Calculated properties

[rVV10] VSe2 (space group P-6m2), S substituting for Se (site 1 of 4), 1 in 24: density of states within about 0.4 eV of the Fermi level = 0.444 states/eV per atom, spin polarisation near the Fermi level = -37.09 %, net spin moment of the cell = 11.07 μB, largest spin moment on one atom = 0.919 μB
[PBEsol] niobium indium carbide MAX phase (space group P63/mmc), Al substitutional on In (Al_In), substituted fraction x = 1/8: density of states within about 0.4 eV of the Fermi level = 0.428 states/eV per atom
[PBEsol+SOC] orthorhombic Zr3Sc3Sn2 (space group Fmmm): density of states within about 0.4 eV of the Fermi level = 1.266 states/eV per atom
[TPSS] hexagonal VMo3N4 (space group P-6m2), neutral H in an interstitial position (H_i), 32 atoms per supercell: density of states within about 0.4 eV of the Fermi level = 0.378 states/eV per atom
[PBEsol] tetragonal SnGe5 (space group P-4m2), Al substitutional on Ge (Al_Ge) (site 3 of 6), substituted fraction x = 1/20: density of states within about 0.4 eV of the Fermi level = 0.161 states/eV per atom
[OFR2] tetragonal FeAlSi (space group I4mm), neutral Fe vacancy (V_Fe), 27 atoms per supercell: density of states within about 0.4 eV of the Fermi level = 0.251 states/eV per atom, spin polarisation near the Fermi level = 46.59 %, net spin moment of the cell = 7 μB, largest spin moment on one atom = 1.147 μB
[rVV10] TiNi2Te3 (space group P21/m), neutral Te vacancy (next to 3 Ni and 1 Ti), 24-atom cell: density of states within about 0.4 eV of the Fermi level = 0.852 states/eV per atom
[LDA] L12 NbRu3: density of states within about 0.4 eV of the Fermi level = 1.117 states/eV per atom